Relaxed structures from a DFT study of Pd on Y's site in YAl3N4 (Cm)

They can include metastable forms and reference structures, such as a clean host or a free molecule. Learned potentials proposed many of the starting structures, and made any amorphous part.

A periodic cell (Al27N36PdY8, charge -1, atomic moments summing to 1.7 μB), relaxed in r2SCAN with forces of up to 0.12 eV/Å left:
72
Lattice="0 -9.8123 0 9.1326 0 5.0285 -8.6343 -4.9061 5.0669" pbc="T T T"
Y 0.02 -6.681 0.015
Y 0.022 -3.131 0.015
N 0.138 -4.907 1.252
N 0.135 -8.318 1.39
N 0.137 -1.494 1.39
Al 1.839 -8.247 2.084
Al 1.822 -4.906 2.052
Al 1.841 -1.566 2.083
Al -1.347 -11.385 2.445
Al -1.348 -8.236 2.446
Al -1.315 -4.905 2.406
N 4.745 -8.19 3.439
N -1.201 -6.55 3.397
N 4.72 -4.908 3.425
N -1.199 -3.259 3.397
N 4.747 -1.624 3.437
N -1.255 -9.812 3.516
N 1.277 -4.905 3.929
N 1.3 -11.434 3.973
N -4.656 -9.809 3.971
N 1.3 -8.188 3.972
N -4.637 -6.536 3.972
N -4.638 -3.271 3.971
Al 0.402 -6.553 4.448
Al 0.403 -3.257 4.447
Al -5.535 -11.455 4.475
Al 0.388 -9.812 4.493
Al -5.536 -8.166 4.475
Al 6.369 -8.194 4.464
Al -5.572 -4.905 4.488
Al 6.351 -4.904 4.459
Al 6.371 -1.615 4.464
Y 3.235 -8.181 5.038
Y -2.687 -6.541 5.034
Y 3.206 -4.903 5.033
Y -2.688 -3.273 5.033
Y 3.237 -1.63 5.037
Y -2.751 -9.815 5.094
N -2.57 -11.471 6.407
N 3.342 -9.812 6.392
N -2.569 -8.157 6.407
N 3.358 -6.543 6.374
N -2.531 -4.907 6.385
N 3.356 -3.267 6.376
N -5.838 -11.466 6.524
N 0.093 -9.811 6.524
N -5.837 -8.159 6.524
N 6.016 -8.186 6.505
N 0.103 -6.55 6.484
N -5.753 -4.906 6.548
N 6.021 -4.903 6.495
N 0.103 -3.26 6.484
N 6.016 -1.621 6.503
Al -0.861 -11.452 7.146
Al 5.046 -9.81 7.132
Al -0.86 -8.171 7.147
Al 5.057 -6.537 7.124
Al 5.056 -3.27 7.124
Al -0.819 -4.905 7.154
Al -4.048 -11.466 7.518
Al 1.86 -9.811 7.512
Al -4.047 -8.16 7.519
Al 1.854 -6.543 7.481
Al -4.009 -4.907 7.503
Al 1.852 -3.267 7.483
N 1.992 -4.905 8.392
N 1.994 -11.45 8.472
N 1.993 -8.172 8.47
N -1.412 -11.448 9.017
N -1.411 -8.173 9.018
N -1.396 -4.903 8.977
Pd 0.559 -4.908 9.982

A periodic cell (Al27N36PdY8, charge +1), relaxed in r2SCAN with forces of up to 0.14 eV/Å left:
72
Lattice="0 -9.8123 0 9.1326 0 5.0285 -8.6343 -4.9061 5.0669" pbc="T T T"
Y 0.022 -6.672 0.038
Y 0.023 -3.141 0.037
N 0.148 -4.905 1.245
N 0.114 -8.441 1.379
N 0.113 -1.37 1.381
Al 1.87 -8.262 2.098
Al 1.836 -4.906 2.056
Al 1.87 -1.55 2.098
Al -1.326 -4.903 2.381
Al -1.394 -11.361 2.465
Al -1.392 -8.26 2.462
N -1.176 -6.567 3.343
N -1.176 -3.24 3.347
N 4.725 -4.906 3.418
N -1.279 -9.81 3.536
N 4.776 -8.211 3.454
N 4.776 -1.604 3.451
N 1.307 -8.197 3.945
N 1.283 -4.905 3.917
N 1.305 -1.615 3.945
N -4.678 -9.809 3.975
N -4.641 -6.524 3.977
N -4.642 -3.284 3.978
Al 0.421 -6.555 4.421
Al 0.42 -3.255 4.424
Al -5.546 -11.46 4.476
Al 0.381 -9.812 4.498
Al -5.548 -8.16 4.473
Al 6.38 -8.164 4.483
Al -5.538 -4.905 4.505
Al 6.357 -4.905 4.456
Al 6.379 -1.646 4.482
Y 3.24 -8.172 5.048
Y -2.66 -6.536 5.023
Y 3.208 -4.904 5.028
Y -2.662 -3.277 5.022
Y 3.24 -1.637 5.045
Y -2.78 -9.818 5.119
N -2.57 -11.49 6.407
N 3.317 -9.813 6.394
N -2.572 -8.139 6.405
N 3.335 -6.527 6.403
N -2.505 -4.906 6.406
N 3.334 -3.281 6.404
N -5.861 -11.486 6.529
N 0.088 -9.81 6.515
N 6.008 -8.192 6.497
N -5.863 -8.137 6.526
N 0.101 -6.559 6.453
N -5.752 -4.906 6.532
N 6.014 -4.904 6.488
N 0.105 -3.252 6.455
N 6.008 -1.617 6.496
Al -0.857 -11.445 7.142
Al 5.018 -9.81 7.139
Al -0.86 -8.179 7.14
Al 5.05 -6.528 7.128
Al -0.771 -4.905 7.092
Al 5.049 -3.28 7.13
Al -4.038 -11.475 7.524
Al 1.837 -9.813 7.518
Al -4.04 -8.15 7.522
Al 1.816 -6.575 7.457
Al -3.998 -4.906 7.501
Al 1.817 -3.234 7.461
N 1.876 -4.906 8.44
N 1.963 -11.456 8.491
N 1.961 -8.167 8.486
N -1.389 -11.448 9.023
N -1.39 -8.173 9.022
N -1.223 -4.905 8.988
Pd 0.59 -4.909 10.024

A periodic cell (Al27N36PdY8, charge +1, atomic moments summing to 1.6 μB), relaxed in r2SCAN with forces of up to 0.22 eV/Å left:
72
Lattice="0 -9.8123 0 9.1326 0 5.0285 -8.6343 -4.9061 5.0669" pbc="T T T"
Y 0.019 -6.633 0.024
Y 0.023 -3.175 0.021
N 0.143 -8.407 1.348
N 0.151 -4.904 1.258
N 0.153 -1.405 1.348
Al 1.906 -8.249 2.088
Al 1.846 -4.904 2.057
Al 1.909 -1.563 2.087
Al -1.392 -11.373 2.444
Al -1.396 -8.246 2.442
Al -1.331 -4.903 2.385
N -1.176 -6.568 3.344
N -1.176 -3.24 3.346
N 4.742 -8.188 3.448
N 4.723 -4.905 3.416
N 4.74 -1.62 3.447
N -1.256 -9.81 3.494
N 1.303 -8.189 3.929
N 1.289 -4.904 3.92
N 1.301 -1.621 3.928
N -4.661 -9.811 3.97
N -4.632 -6.532 3.983
N -4.636 -3.279 3.983
Al 0.421 -6.549 4.423
Al 0.42 -3.261 4.425
Al -5.534 -11.455 4.478
Al 0.389 -9.811 4.475
Al -5.533 -8.168 4.477
Al 6.348 -8.166 4.474
Al -5.533 -4.907 4.526
Al 6.348 -4.903 4.452
Al 6.348 -1.639 4.473
Y -2.66 -6.531 5.026
Y 3.215 -4.909 5.03
Y -2.665 -3.279 5.024
Y -2.75 -9.815 5.094
Y 3.225 -8.173 5.054
Y 3.223 -1.648 5.053
N -2.568 -11.48 6.398
N 3.327 -9.817 6.389
N -2.568 -8.146 6.398
N 3.331 -6.526 6.409
N -2.522 -4.905 6.401
N 3.331 -3.293 6.412
N -5.852 -11.475 6.519
N 0.096 -9.811 6.503
N 6.007 -8.183 6.496
N -5.85 -8.147 6.519
N 0.109 -6.549 6.477
N -5.736 -4.905 6.545
N 6.015 -4.904 6.489
N 0.11 -3.262 6.478
N 6.01 -1.625 6.494
Al -0.858 -11.445 7.139
Al 5.027 -9.812 7.133
Al -0.858 -8.177 7.138
Al 5.047 -6.527 7.135
Al -0.805 -4.904 7.117
Al 5.047 -3.282 7.135
Al -4.04 -11.465 7.516
Al 1.847 -9.814 7.508
Al -4.039 -8.158 7.516
Al 1.832 -6.561 7.489
Al -4.002 -4.904 7.512
Al 1.832 -3.255 7.492
N 1.971 -11.452 8.491
N 1.973 -8.176 8.488
N 1.931 -4.912 8.524
N -1.397 -11.446 9.019
N -1.396 -8.169 9.018
N -1.359 -4.898 8.996
Pd 0.509 -4.907 10.084

A periodic cell (Al27N36PdY8, charge +3, atomic moments summing to 1.5 μB), relaxed in r2SCAN with forces of up to 0.60 eV/Å left:
72
Lattice="0 -9.8123 0 9.1326 0 5.0285 -8.6343 -4.9061 5.0669" pbc="T T T"
Y 0.035 -6.643 0.106
Y 0.027 -2.915 0.157
N 0.151 -4.811 1.222
N 0.201 -8.423 1.483
Al 1.838 -4.9 2.044
Al 1.975 -8.246 2.074
Al -1.336 -4.875 2.355
Al 2.549 -1.613 2.355
Al -1.691 -11.338 2.493
Al -1.382 -8.177 2.53
N -1.145 -3.139 3.228
N -1.203 -6.497 3.389
N 4.524 -1.658 3.379
N -1.27 -9.835 3.481
N 4.705 -8.164 3.479
N 4.744 -4.939 3.462
N 1.244 -8.187 3.894
N 1.282 -4.889 3.903
N 1.39 -1.604 3.868
N -4.654 -9.82 4.006
N -4.655 -6.554 4.007
N -4.589 -3.301 4.036
N 7.251 -3.257 4.016
Al 0.461 -3.228 4.335
Al 0.4 -6.514 4.428
Al 6.241 -1.696 4.423
Al -5.519 -11.473 4.506
Al 0.396 -9.844 4.454
Al -5.55 -8.198 4.509
Al 6.301 -8.137 4.477
Al 6.371 -4.919 4.497
Al -5.417 -4.917 4.627
Y 3.156 -8.2 5.044
Y 3.199 -4.952 5.048
Y -2.575 -3.281 5.02
Y -2.737 -9.825 5.141
Y -2.687 -6.574 5.056
Y 3.23 -11.494 5.236
Pd 8.39 -9.765 5.414
N -2.572 -11.509 6.42
N 3.321 -6.582 6.436
N -2.511 -4.92 6.381
N -5.846 -11.466 6.525
N 0.096 -9.841 6.508
N 3.275 -9.78 6.454
N -5.784 -8.185 6.53
N -2.522 -8.168 6.455
N 6.03 -8.202 6.527
N 0.143 -6.557 6.514
N 6 -4.922 6.517
N 3.275 -3.397 6.506
N 0.094 -3.28 6.492
N 5.84 -1.645 6.473
N -5.645 -4.888 6.57
Al -0.817 -4.94 7.123
Al -0.865 -11.461 7.177
Al 4.966 -9.763 7.181
Al -0.821 -8.197 7.191
Al 5.038 -6.541 7.162
Al 4.994 -3.366 7.191
Al -3.923 -14.654 7.539
Al 1.764 -13.051 7.523
Al -4.05 -11.467 7.526
Al -3.994 -8.264 7.533
Al 1.834 -6.681 7.5
Al 1.796 -9.836 7.575
N 1.963 -11.485 8.537
N 1.908 -8.229 8.582
N 1.958 -4.915 8.64
N -1.549 -4.968 8.949
N -1.377 -11.466 9.058
N 1.266 -5.638 9.522

A periodic cell (Al27N36PdY8, charge -3), relaxed in r2SCAN with forces of up to 0.18 eV/Å left:
72
Lattice="0 -9.8123 0 9.1326 0 5.0285 -8.6343 -4.9061 5.0669" pbc="T T T"
N 0.134 -4.911 1.228
N 0.157 -8.292 1.316
N 0.158 -1.532 1.317
Al 1.817 -8.268 2.037
Al 1.813 -4.913 2.024
Al 1.819 -1.562 2.036
Al -1.292 -8.235 2.394
Al -1.305 -4.911 2.388
Al -1.291 -1.589 2.395
N -1.195 -6.546 3.387
N 4.692 -4.917 3.438
N -1.192 -3.274 3.39
N -1.233 -9.818 3.482
N 4.676 -8.141 3.459
N 4.679 -1.692 3.456
N 1.286 -8.204 3.945
N 1.298 -4.914 3.916
N 1.284 -1.629 3.948
N -4.565 -13.073 4.016
N -4.639 -9.819 3.962
N 6.899 -9.818 3.991
N -4.564 -6.565 4.017
Al 0.404 -6.56 4.429
Al 0.404 -3.268 4.433
Al -5.509 -11.466 4.488
Al 0.393 -9.821 4.465
Al -5.509 -8.174 4.487
Al 6.299 -8.172 4.514
Al 6.331 -4.915 4.458
Al 6.301 -1.655 4.513
Al -5.492 -4.915 4.569
Y 3.188 -11.458 5.052
Y -2.736 -9.826 5.058
Y 3.186 -8.178 5.054
Y -2.618 -6.544 5.074
Y 3.209 -4.915 5.071
Y -2.621 -3.294 5.074
N -2.576 -11.455 6.412
N 3.364 -9.819 6.38
N -2.577 -8.198 6.411
N 0.097 -6.59 6.439
N 3.362 -6.555 6.402
N -2.503 -4.92 6.432
N 3.363 -3.27 6.401
N 0.101 -3.246 6.448
N -5.824 -11.459 6.505
N 0.105 -9.822 6.526
N -5.823 -8.181 6.505
N 6.011 -8.171 6.541
N 6.015 -4.911 6.5
N 6.013 -1.654 6.539
N -5.707 -4.915 6.578
Al -0.863 -11.461 7.149
Al 5.066 -9.818 7.123
Al -0.864 -8.186 7.146
Al 5.061 -6.545 7.161
Al 5.061 -3.277 7.162
Al -0.801 -4.916 7.313
Al -4.075 -11.457 7.512
Al 1.893 -9.821 7.519
Al -4.073 -8.189 7.512
Al 1.839 -6.511 7.549
Al 1.843 -3.316 7.549
Al -3.955 -4.916 7.586
N 2.224 -4.912 8.434
N 2.038 -11.453 8.464
N 2.037 -8.189 8.464
N -1.448 -11.45 9.016
N -1.45 -8.192 9.014
Pd 0.377 -4.932 9.438
Y 0.518 -11.618 10.064
Y 0.515 -8.017 10.061

A periodic cell (Al27N36PdY8, atomic moments summing to 0.8 μB), relaxed in r2SCAN with forces of up to 0.14 eV/Å left:
72
Lattice="0 -9.8123 0 9.1326 0 5.0285 -8.6343 -4.9061 5.0669" pbc="T T T"
Y 0.014 -6.68 0.034
Y 0.024 -3.123 0.026
N 0.14 -4.9 1.236
N 0.109 -8.417 1.394
N 0.141 -1.392 1.393
Al 1.826 -4.907 2.049
Al 1.858 -8.266 2.096
Al 1.871 -1.552 2.099
Al -1.325 -4.903 2.384
Al -1.376 -11.36 2.455
Al -1.391 -8.258 2.457
N 4.751 -8.195 3.447
N -1.183 -6.561 3.353
N 4.72 -4.904 3.415
N -1.176 -3.244 3.353
N 4.753 -1.613 3.441
N -1.275 -9.812 3.537
N 1.28 -4.907 3.917
N 1.302 -11.433 3.963
N -4.675 -9.819 3.976
N 1.296 -8.194 3.957
N -4.637 -6.542 3.973
N -4.639 -3.282 3.973
Al 0.41 -6.555 4.433
Al 0.414 -3.26 4.435
Al -5.549 -11.468 4.474
Al 0.381 -9.814 4.501
Al -5.545 -8.17 4.471
Al 6.368 -8.188 4.47
Al -5.557 -4.914 4.491
Al 6.352 -4.903 4.454
Al 6.37 -1.615 4.467
Y 3.231 -8.2 5.041
Y -2.669 -6.537 5.021
Pd -8.509 -4.898 5.008
Y 3.208 -4.919 5.03
Y -2.669 -3.28 5.015
Y 3.239 -1.637 5.045
Y -2.777 -9.812 5.116
N -2.575 -11.488 6.405
N 3.324 -9.826 6.401
N -2.572 -8.143 6.406
N 3.345 -6.554 6.38
N -2.526 -4.905 6.379
N 3.343 -3.286 6.387
N -5.863 -11.48 6.523
N 0.084 -9.816 6.524
N 6.004 -8.194 6.506
N -5.858 -8.148 6.524
N 0.099 -6.556 6.466
N -5.745 -4.906 6.545
N 6.015 -4.908 6.488
N 0.101 -3.263 6.471
N 6.011 -1.621 6.498
Al -0.864 -11.454 7.147
Al 5.027 -9.817 7.139
Al -0.862 -8.173 7.144
Al 5.048 -6.542 7.124
Al -0.812 -4.904 7.132
Al 5.05 -3.283 7.124
Al -4.048 -11.476 7.522
Al 1.841 -9.824 7.517
Al -4.046 -8.152 7.519
Al 1.836 -6.564 7.465
Al -4.002 -4.902 7.5
Al 1.834 -3.272 7.472
N 1.952 -4.931 8.419
N 1.965 -11.469 8.485
N 1.97 -8.179 8.479
N -1.401 -11.448 9.024
N -1.399 -8.166 9.023
N -1.344 -4.892 8.983

A periodic cell (Al27N36PdY8, atomic moments summing to 2.5 μB), relaxed in r2SCAN with forces of up to 0.29 eV/Å left:
72
Lattice="0 -9.8123 0 9.1326 0 5.0285 -8.6343 -4.9061 5.0669" pbc="T T T"
N 0.152 -8.312 1.341
N 0.147 -4.907 1.275
N 0.152 -1.5 1.34
Al 1.872 -8.233 2.075
Al 1.84 -4.905 2.058
Al 1.871 -1.578 2.074
Al -1.354 -11.392 2.435
Al -1.355 -8.229 2.435
Al -1.324 -4.905 2.408
N 4.737 -8.183 3.444
N -1.192 -6.558 3.386
N 4.716 -4.907 3.422
N -1.193 -3.252 3.386
N 4.736 -1.629 3.444
N -1.24 -9.811 3.483
N 1.299 -8.183 3.944
N 1.285 -4.904 3.929
N 1.298 -1.626 3.942
N -4.648 -9.81 3.965
N -4.637 -6.531 3.98
N -4.638 -3.276 3.979
Al 0.411 -6.547 4.44
Al 0.41 -3.262 4.44
Al -5.529 -11.451 4.477
Al 0.394 -9.811 4.472
Al -5.528 -8.17 4.478
Al 6.349 -8.173 4.471
Al -5.546 -4.905 4.526
Al 6.34 -4.905 4.453
Al 6.349 -1.635 4.472
Y 3.225 -8.169 5.046
Y -2.681 -6.524 5.036
Y 3.21 -4.908 5.034
Y -2.682 -3.291 5.036
Y 3.223 -1.642 5.045
Y -8.618 -11.535 5.067
Y -2.734 -9.813 5.077
Y -8.617 -8.09 5.066
N -2.569 -11.47 6.395
N 3.346 -9.812 6.38
N -2.569 -8.157 6.395
N 3.343 -6.527 6.402
N -2.533 -4.908 6.41
N 3.342 -3.286 6.401
N -5.834 -11.465 6.519
N 0.099 -9.811 6.51
N -5.833 -8.158 6.519
N 6.017 -8.179 6.499
N 0.109 -6.546 6.495
N -5.752 -4.905 6.548
N 6.02 -4.903 6.492
N 0.109 -3.264 6.495
N 6.018 -1.63 6.499
Al -0.862 -11.447 7.138
Al 5.047 -9.811 7.127
Al -0.861 -8.175 7.138
Al 5.055 -6.53 7.134
Al -0.818 -4.905 7.14
Al 5.054 -3.278 7.133
Al -4.044 -11.46 7.513
Al 1.865 -9.811 7.499
Al -4.043 -8.165 7.513
Al 1.849 -6.546 7.501
Al -4.017 -4.906 7.517
Al 1.848 -3.265 7.502
N 1.993 -11.446 8.474
N 1.994 -8.177 8.475
N 1.958 -4.905 8.506
N -1.414 -11.446 9.011
N -1.414 -8.175 9.011
N -1.398 -4.903 8.999
Pd 0.477 -4.907 10.03

A periodic cell (Al27N36PdY8, charge +2, atomic moments summing to 0.8 μB), relaxed in r2SCAN with forces of up to 0.19 eV/Å left:
72
Lattice="0 -9.8123 0 9.1326 0 5.0285 -8.6343 -4.9061 5.0669" pbc="T T T"
Y 0.019 -6.641 0.029
Y 0.02 -3.187 0.025
N 0.146 -4.912 1.26
N 0.122 -8.44 1.351
N 0.122 -1.39 1.351
Al 1.915 -8.252 2.085
Al 1.844 -4.913 2.059
Al 1.915 -1.576 2.084
Al -1.425 -8.251 2.447
Al -1.342 -4.913 2.382
Al -1.425 -11.39 2.451
N -1.184 -6.581 3.337
N -1.187 -3.247 3.343
N 4.719 -4.915 3.416
N -1.252 -9.819 3.481
N 4.767 -8.21 3.454
N 4.764 -1.62 3.454
N 1.305 -8.2 3.909
N 1.284 -4.914 3.915
N 1.299 -1.629 3.907
N -4.664 -9.819 3.967
N -4.636 -6.533 3.984
N -4.639 -3.292 3.984
Al 0.418 -6.56 4.412
Al 0.416 -3.27 4.413
Al -5.537 -11.463 4.474
Al 0.391 -9.82 4.47
Al -5.535 -8.176 4.475
Al 6.364 -8.154 4.486
Al -5.513 -4.914 4.523
Al 6.346 -4.914 4.452
Al 6.362 -1.676 4.486
Y 3.231 -8.177 5.049
Y -2.657 -6.535 5.036
Pd -8.56 -4.918 5.049
Y 3.208 -4.915 5.032
Y -2.663 -3.298 5.038
Y 3.227 -1.656 5.047
Y -2.75 -9.823 5.088
N -2.568 -11.489 6.394
N 3.316 -9.824 6.381
N -2.569 -8.155 6.393
N 3.322 -6.531 6.418
N -2.49 -4.917 6.442
N 3.321 -3.298 6.419
N -5.857 -11.488 6.519
N 0.092 -9.82 6.492
N -5.858 -8.151 6.518
N 5.999 -8.193 6.488
N 0.112 -6.568 6.456
N -5.744 -4.914 6.53
N 6.008 -4.913 6.485
N 0.114 -3.263 6.458
N 6 -1.635 6.488
Al -0.857 -11.451 7.131
Al 5.013 -9.82 7.13
Al -0.857 -8.191 7.13
Al 5.043 -6.528 7.136
Al -0.752 -4.915 7.098
Al 5.042 -3.298 7.136
Al 1.812 -13.046 7.473
Al -4.033 -11.474 7.516
Al 1.839 -9.822 7.503
Al -4.032 -8.167 7.516
Al 1.813 -6.596 7.47
Al -3.995 -4.915 7.516
N 1.963 -11.456 8.493
N 1.965 -8.186 8.491
N 1.868 -4.917 8.51
N -1.388 -11.452 9.015
N -1.389 -8.188 9.014
N -1.218 -4.914 9.02

A periodic cell (Al27N36PdY8, charge +3), relaxed in r2SCAN with forces of up to 0.50 eV/Å left:
72
Lattice="0 -9.8123 0 9.1326 0 5.0285 -8.6343 -4.9061 5.0669" pbc="T T T"
Y 0.02 -6.808 0.161
Y 0.021 -3 0.16
N 0.136 -4.906 1.139
N 0.113 -10.51 1.576
N 0.114 -9.111 1.577
Al 1.81 -4.905 2.023
Al 2.028 -8.31 2.138
Al 2.027 -1.502 2.137
Al -1.336 -4.904 2.306
Al -1.516 -11.295 2.536
Al -1.515 -8.328 2.536
N -1.126 -6.609 3.218
N -1.127 -3.2 3.221
N 4.743 -4.907 3.412
N 4.759 -8.229 3.468
N 4.762 -1.583 3.466
N -1.379 -9.812 3.674
N 1.285 -11.383 3.891
N 1.284 -8.238 3.891
N 1.286 -4.905 3.874
N -4.741 -9.81 3.996
N -4.607 -6.54 3.966
N -4.608 -3.268 3.967
Al 0.438 -6.561 4.362
Al 0.438 -3.249 4.363
Al -5.578 -11.479 4.467
Al 6.372 -8.176 4.486
Al -5.576 -8.143 4.468
Al -5.434 -4.905 4.477
Al 6.393 -4.906 4.475
Al 6.373 -1.634 4.485
Al 0.334 -9.812 4.572
Y -2.599 -6.564 4.99
Y 3.215 -4.909 5.03
Y -2.599 -3.257 4.993
Y 3.218 -11.417 5.058
Y 3.215 -8.208 5.06
Y -2.893 -9.81 5.239
N -2.487 -4.91 6.346
N -2.565 -11.53 6.444
N 3.26 -9.814 6.449
N -2.566 -8.098 6.445
N 0.103 -6.57 6.398
N 3.346 -6.563 6.38
N 3.343 -3.25 6.38
N 0.104 -3.244 6.398
N -5.922 -11.522 6.513
N 6 -11.403 6.499
N 6 -8.22 6.5
N -5.922 -8.101 6.514
N -5.671 -4.905 6.495
N 6.003 -4.904 6.478
N 0.081 -9.812 6.557
Al 5.052 -6.535 7.114
Al -0.764 -4.907 7.051
Al 5.05 -3.275 7.115
Al -0.847 -11.455 7.172
Al 4.964 -9.811 7.172
Al -0.847 -8.171 7.172
Al 1.806 -13.008 7.401
Al 1.808 -6.617 7.4
Al -3.93 -4.905 7.485
Al -4.017 -11.497 7.564
Al 1.789 -9.814 7.595
Al -4.015 -8.128 7.566
N 1.926 -4.906 8.259
N 1.886 -8.133 8.55
N 1.884 -11.494 8.552
N -1.248 -4.905 8.966
N -1.341 -11.472 9.076
N -1.341 -8.151 9.075
Pd 0.709 -4.907 9.741

A periodic cell (Al27N36PdY8, charge +3), relaxed in r2SCAN with forces of up to 0.94 eV/Å left:
72
Lattice="0 -9.8123 0 9.1326 0 5.0285 -8.6343 -4.9061 5.0669" pbc="T T T"
Y 0.066 -6.597 0.043
Y -0.002 -2.95 0.152
N 0.158 -4.806 1.232
N 0.224 -8.313 1.435
Al 1.846 -4.896 2.048
Al 1.942 -8.175 2.153
Al 2.507 -1.615 2.327
Al -1.358 -8.221 2.425
Al -1.32 -4.907 2.358
Al -1.716 -11.368 2.507
N -1.159 -3.161 3.242
N -1.226 -9.851 3.409
N -1.173 -6.55 3.365
N 4.535 -1.663 3.401
N 4.773 -8.195 3.473
N 4.75 -4.953 3.458
N 1.371 -1.608 3.842
N 1.278 -4.892 3.905
N -4.622 -9.815 4.012
N 1.318 -8.18 3.98
N -4.591 -6.576 4.007
N -4.553 -3.291 4.014
N 7.234 -3.302 3.999
N 7.168 -0.107 4.024
Al 0.458 -3.232 4.333
Al 0.427 -9.818 4.437
Al 0.431 -6.545 4.434
Al -5.49 -11.471 4.501
Al -5.526 -8.191 4.513
Al 6.322 -8.104 4.542
Al -5.413 -4.93 4.503
Al 6.37 -4.949 4.491
Al 6.195 -1.798 4.481
N 8.071 -0.688 4.847
Y 3.202 -4.954 5.041
Y -2.581 -3.309 5.043
Y -2.687 -9.817 5.108
Y 3.234 -8.178 5.077
Y -2.641 -6.567 5.063
Y 3.182 -11.454 5.231
Pd -8.075 -4.885 5.268
N -2.554 -11.502 6.395
N -2.524 -8.175 6.443
N 3.345 -6.554 6.448
N -5.819 -11.452 6.543
N 0.099 -9.84 6.505
N 3.287 -9.76 6.468
N -5.779 -8.184 6.529
N 6.02 -8.198 6.506
N 0.143 -6.559 6.525
N -5.703 -4.867 6.528
N -2.473 -4.929 6.453
N 6.023 -4.931 6.509
N 3.315 -3.368 6.452
N 0.126 -3.278 6.475
N 5.842 -1.661 6.47
Al -0.737 -4.93 7.046
Al -0.845 -11.468 7.156
Al 4.976 -9.766 7.178
Al -0.818 -8.203 7.185
Al 5.065 -6.546 7.161
Al 5.012 -3.362 7.169
Al -4.024 -11.474 7.517
Al -4 -8.271 7.521
Al 1.867 -6.588 7.546
Al -3.948 -4.859 7.529
Al 1.835 -3.286 7.543
Al 1.81 -9.804 7.577
N 2.011 -11.476 8.503
N 2.05 -4.935 8.548
N 1.912 -8.181 8.604
N -1.364 -11.484 9.038

A periodic cell (Al27N36PdY8, charge -2, atomic moments summing to 0.8 μB), relaxed in r2SCAN with forces of up to 0.17 eV/Å left:
72
Lattice="0 -9.8123 0 9.1326 0 5.0285 -8.6343 -4.9061 5.0669" pbc="T T T"
Y 0.031 -6.737 0.024
Y 0.032 -3.106 0.024
N 0.157 -4.922 1.233
N 0.235 -8.337 1.415
N 0.237 -1.507 1.415
Al 1.837 -4.92 2.043
Al 1.91 -8.274 2.103
Al 1.912 -1.571 2.101
Al -1.305 -8.283 2.409
Al -1.287 -4.923 2.402
Al -1.304 -1.563 2.407
N 4.732 -8.184 3.445
N -1.174 -6.576 3.385
N 4.733 -4.925 3.439
N -1.173 -3.27 3.385
N 4.73 -1.665 3.444
N -1.221 -9.829 3.524
N 1.287 -4.923 3.922
N -4.64 -9.827 3.987
N 1.337 -8.206 4.001
N -4.637 -6.554 3.986
N -4.637 -3.288 3.986
N 1.34 -1.641 4
Al 0.421 -6.577 4.448
Al 0.424 -3.268 4.447
Al -5.527 -11.472 4.491
Al 0.421 -9.832 4.501
Al -5.527 -8.184 4.489
Al 6.37 -8.207 4.465
Al -5.609 -4.923 4.53
Al 6.365 -4.921 4.467
Al 6.366 -1.634 4.468
Y -2.679 -6.571 5.008
Y 3.209 -4.919 5.036
Y -2.677 -3.28 5.01
Y -2.725 -9.832 5.092
Y 3.26 -8.195 5.073
Y 3.26 -1.654 5.075
Pd 8.623 -9.83 5.154
N -2.53 -4.927 6.32
N -2.556 -11.486 6.408
N 3.347 -9.829 6.417
N -2.555 -8.176 6.408
N 3.355 -6.541 6.395
N 3.355 -3.305 6.399
N -5.805 -11.47 6.531
N 0.104 -9.826 6.537
N -5.802 -8.185 6.53
N 5.998 -8.19 6.526
N 0.111 -6.562 6.49
N 6.031 -4.923 6.509
N 0.113 -3.281 6.49
N 5.997 -1.654 6.525
N -5.688 -4.921 6.579
Al 5.051 -9.827 7.148
Al 5.054 -6.548 7.144
Al -0.824 -4.921 7.12
Al 5.053 -3.299 7.146
Al -0.849 -11.472 7.155
Al -0.85 -8.184 7.158
Al -4.034 -11.475 7.524
Al 1.863 -9.829 7.532
Al -4.033 -8.186 7.525
Al 1.868 -6.51 7.539
Al -3.944 -4.924 7.525
Al 1.867 -3.333 7.541
N 2.002 -11.472 8.486
N 2.002 -8.185 8.484
N 1.973 -4.922 8.502
N -1.565 -4.921 8.851
N -1.408 -11.458 9.021
N -1.41 -8.195 9.024

A periodic cell (Al27N36PdY8, charge -3), relaxed in r2SCAN with forces of up to 0.22 eV/Å left:
72
Lattice="0 -9.8123 0 9.1326 0 5.0285 -8.6343 -4.9061 5.0669" pbc="T T T"
Y 0.016 -6.756 0.011
Y 0.017 -3.09 0.012
N 0.148 -4.923 1.228
N 0.265 -8.27 1.436
N 0.262 -1.57 1.43
Al 1.828 -4.923 2.03
Al 1.923 -8.264 2.106
Al 1.92 -1.579 2.103
Al -1.292 -8.291 2.378
Al -1.281 -4.923 2.406
Al -1.291 -1.551 2.377
N 4.746 -8.17 3.449
N -1.182 -6.574 3.394
N 4.727 -4.924 3.442
N -1.183 -3.268 3.392
N 4.742 -1.681 3.449
N -1.199 -9.828 3.523
N 1.28 -4.921 3.916
N -4.642 -9.827 3.989
N 1.356 -8.203 4.019
N -4.653 -6.55 3.99
N -4.651 -3.292 3.99
N 1.354 -1.642 4.017
Al 0.419 -6.581 4.444
Al 0.417 -3.263 4.442
Al -5.53 -11.471 4.496
Al 0.437 -9.829 4.501
Al -5.53 -8.186 4.497
Al 6.428 -8.224 4.469
Al -5.627 -4.923 4.547
Al 6.358 -4.923 4.464
Al 6.423 -1.625 4.471
Y -2.691 -6.577 4.999
Y 3.197 -4.924 5.03
Y -2.689 -3.275 5
Y -2.717 -9.832 5.075
Y 3.285 -8.19 5.077
Y 3.282 -1.654 5.079
Pd 8.526 -9.817 5.183
N -2.53 -4.928 6.293
N -2.551 -11.479 6.399
N 3.346 -9.828 6.42
N -2.551 -8.185 6.4
N 3.343 -6.531 6.398
N 3.344 -3.314 6.401
N -5.784 -11.461 6.531
N 0.107 -9.83 6.536
N -5.785 -8.196 6.531
N 5.973 -8.178 6.55
N 0.113 -6.566 6.487
N 6.025 -4.921 6.516
N 0.112 -3.281 6.486
N 5.975 -1.662 6.544
N -5.67 -4.922 6.594
Al 5.041 -6.542 7.15
Al -0.827 -4.925 7.113
Al -0.851 -11.471 7.154
Al 5.05 -9.827 7.151
Al -0.85 -8.188 7.155
Al 5.041 -3.3 7.15
Al -4.023 -11.471 7.525
Al 1.862 -9.829 7.533
Al -4.025 -8.19 7.524
Al 1.86 -6.508 7.548
Al 1.859 -3.338 7.55
Al -3.903 -4.925 7.551
N 2.008 -11.471 8.482
N 2.007 -8.187 8.483
N 1.965 -4.923 8.508
N -1.63 -4.927 8.788
N -1.422 -11.443 9.004
N -1.421 -8.214 9.007
